DFT results

otherwise H-covered Si(001)-2×1 with rebonded SB steps, reaction AsH3(g) → AsH2* + H* (dissociative adsorption) at the two atoms of the upper terrace's last dimer (bare Si and bare Si), 4.73 nm² cell / r²SCAN+rVV10 (remark: this method missed its lab check on barriers) / energy barrier measured from the adsorbed state: 0.44 eV / saddle-point energy relative to the separated reactants: -0.20 eV / reverse barrier: 2.29 eV
gas-phase dissociative ionization e⁻ + ZrCpMe2 → ZrMe2 + Cp⁺ + 2 e⁻ / ωB97M-V//ωB97X-D3(BJ) (remark: not checked against measurements; a ground state's spin is unsure) / 0 K thermochemical limit for the reaction: 12.94 eV
a free-standing (111) film of 5 cation layers cut from monoclinic (P21/c) HfO2, 2×1 cell, bare / one-shot HSE06 on r²SCAN+rVV10 orbitals and geometries (remark: not checked against measurements; the k-mesh can miss a band edge) / electron affinity measured from the bulk E_C to the mean of the two surface vacuum levels: 2.34 eV
reaction of Si(NH2)3(NHBH2) with HF in water to give BH2(NH2) and SiF(NH2)3, un-ionized molecules at 1 M in pure water, without explicit solvation / ωB97M-V/C-PCM//B3LYP-D4 (remark: ωB97M-V favors borates' fluorination far too much, to judge by measurements) / Gibbs free energy change for the reaction at 25 °C: -104.1 kJ/mol
bare, unpassivated NiSi(010) (space group No. 62, Pnma setting, b shortest), C atom (in CH2F; bonded to 2 H and F, and to Si of the surface) of reacted CH2F2 (split into CH2F (on Si) and F (on Si)), 0.89 nm⁻² coverage / r²SCAN+rVV10 (remark: the thin slab distorts; the surface is metastable, as it has a lower form; other products may be lower) / carbon–hydrogen bond length: 1.09 Å / carbon–fluorine bond length: 1.41 Å / length of the C-Si bond to the substrate: 1.91 Å / height relative to the topmost heavy atom of the surface before adsorption: 2.0 Å
amorphous In-Ga-Zn-O (In:Ga:Zn = 4:2:3), Zn atom (bonded to 4 O; 3.12 Å from the defect) at an O vacancy (charge 0; the missing O was bonded to 1 In, 1 Ga and 1 Zn; nearest metals Ga at 1.6 Å, Zn at 1.7 Å, In at 2.3 Å, In at 3.0 Å and Zn at 3.1 Å) / r2SCAN (remark: such values missed their lab check; a learned potential made the glass; the sign means little, as η is near 1) / ⁶⁷Zn quadrupolar coupling constant C_Q: 25.2 MHz / asymmetry parameter η of the electric field gradient tensor: 0.92
reaction of HF with TiF3–OTi(OH)3 (model compound for TiO2) that cleaves the Ti–O linkage in aqueous solution, explicit solvation by 3 extra H2O, etchant conc. 1 M, alternate mechanism to the lowest found, via initial addition of the new ligand to the metal / ωB97M-V/SMD//B3LYP-D4 (remark: this method missed its lab check; the metal has fewer neighbors than in many solids, so may react far more easily than its film; the metal may hold too few waters; ωB97M-V's barriers on metals are below measured ones; forms with a further bridge, which can be much lower, were left out) / Gibbs free energy barrier at 25 °C (largest rise from the reactants or any preceding minimum): 48.9 kJ/mol
N occupying the oxygen site in amorphous 1:2:1 In-Ga-Zn oxide, site: O, original neighbors: Ga 1.84 Å, Ga 1.93 Å, In 2.10 Å, Zn 2.30 Å / r2SCAN (remark: a learned potential made the glass; not checked against measurements, and a related check on crystals missed; one site in one model) / (1−/1+) thermodynamic transition level above the valence band edge: 0.61 eV
dissociative ionization of gas-phase IrO(OH)2 by electron impact to give Ir(OH)2⁺ + O + 2e⁻ / B2GP-PLYP-D3(BJ)//ωB97X-D3(BJ) (remark: not checked against measurements; includes a large, rough spin-orbit shift) / 0 K thermochemical limit for the reaction: 13.42 eV
supported Ru_5 cluster on a single layer of WSe2, lowest-energy structure found, unreacted with the surface / rev-vdW-DF2 (remark: the same calculation in r2SCAN+rVV10 missed its lab check) / −E_form per atom of the adsorbed cluster, relative to isolated adatoms (positive = stable): 1.67 eV / energy required to detach a single atom from the cluster onto the bare surface as an isolated adatom: 2.62 eV / ΔE per atom relative to bulk metal: 2.97 eV / E_b/n relative to isolated gas-phase atoms (positive = bound): 4.19 eV
gas-phase reaction BH2(iPr) → BH2 + iPr / r²SCAN-D4//PBE0-D3(BJ) (remark: not checked against measurements) / bond dissociation enthalpy at 298 K: 378.5 kJ/mol
AlN(0001) surface terminated by NH2 on three quarters of the top Al and by NH3 on the remaining quarter, dimethylbis(methylcyclopentadienyl)hafnium adsorbed, 1.00 nm² supercell / optB88-vdW//r²SCAN+rVV10 (remark: not checked against measurements; the polar slab has an unscreened field) / energy of molecular adsorption, with negative values meaning bound: -0.94 eV